DFT results

With DFT-PBE, we obtain for the (001) surface of FeTi2S2Se2 (C2/m) (10.5 Å film) (remark: doubtful) an electronic DOS in a window of about ±0.2 eV centered on the Fermi energy of 0.519 states/eV per atom.
Experiment gives Cr3Se4 (C2/m) an ordered moment of 3 μB (for Cr, 4.2 K, Cr II site). Calculations on monoclinic Cr3Se4 with DFT-PBE yield an electronic DOS in a window of about ±0.2 eV centered on the Fermi energy of 0.321 states/eV per atom, a spin polarization P close to the Fermi level of 84.63 % and a maximum local spin moment of 3.208 μB.
Calculations on the (001) surface plane of orthorhombic NiSi (Pmmn) (t_film = 18.7 Å) with WC yield an electronic DOS in a window of about ±0.2 eV centered on the Fermi energy of 0.362 states/eV per atom.
Calculations on the (100) surface plane of orthorhombic ZrHfN (Pmn21) (t_film = 8.1 Å) with DFT-r2SCAN yield an electronic DOS in a window of about ±0.2 eV centered on the Fermi energy of 0.709 states/eV per atom.
Calculations on a (11-20)-oriented slab of ZrB2 (slab thickness of about 8 Å) with DFT-r2SCAN yield an electronic DOS in a window of about ±0.2 eV centered on the Fermi energy of 0.392 states/eV per atom.
With DFT-PBEsol, we obtain for Cr2In (I4/mmm) an electronic DOS in a window of about ±0.2 eV centered on the Fermi energy of 0.905 states/eV per atom and a mean magnitude of the group velocity on the Fermi surface of 2.878 10⁵ m/s.
With DFT-PBEsol, we obtain for the (010) surface plane of monoclinic Al2Ga2Sr (C2/m) (t_film = 4.4 Å) (remark: doubtful) an electronic DOS in a window of about ±0.2 eV centered on the Fermi energy of 0.661 states/eV per atom.
Calculations on Fe3CoPdNi (Cm) with DFT-PBEsol yield an electronic DOS in a window of about ±0.2 eV centered on the Fermi energy of 0.836 states/eV per atom, a spin polarization P close to the Fermi level of -56.60 % and a maximum local spin moment of 2.688 μB.
Calculations on the (010) surface of MnFe3 (Cmmm) (3.9 Å film) with DFT (LDA) (remark: doubtful) yield an electronic DOS in a window of about ±0.2 eV centered on the Fermi energy of 1.195 states/eV per atom, a spin polarization P close to the Fermi level of -6.64 % and a maximum local spin moment of 2.365 μB.
Calculations on the (100) surface plane of monoclinic Al5Co2 (C2/m) (t_film = 8.4 Å) with optB88-vdW yield an electronic DOS in a window of about ±0.2 eV centered on the Fermi energy of 0.413 states/eV per atom.
Calculations on 6R-TaS2 with PBE+D3(BJ) yield an electronic DOS in a window of about ±0.2 eV centered on the Fermi energy of 0.536 states/eV per atom.
Calculations on the (110) surface of VMn (Pm-3m) (4.0 Å film) with DFT (LDA) (remark: doubtful) yield an electronic DOS in a window of about ±0.2 eV centered on the Fermi energy of 1.305 states/eV per atom.
Calculations on a (100)-oriented slab of Sn2Zn2Ba (slab thickness of about 7 Å) with LDA+SOC yield an electronic DOS in a window of about ±0.2 eV centered on the Fermi energy of 0.423 states/eV per atom.
With DFT-PBEsol, we obtain for the (100) surface plane of tetragonal SnNiAg2 (P4/nmm) (t_film = 4.2 Å) an electronic DOS in a window of about ±0.2 eV centered on the Fermi energy of 0.580 states/eV per atom.
With PBE+D3(BJ), we obtain for a sheet of TiPtSe2Te2 (P3m1) (1 layer) an electronic DOS in a window of about ±0.2 eV centered on the Fermi energy of 0.395 states/eV per atom.
Calculations on the (11-20) surface of HfWVC3 (P3m1) (7.8 Å film) with DFT-PBEsol yield an electronic DOS in a window of about ±0.2 eV centered on the Fermi energy of 0.434 states/eV per atom.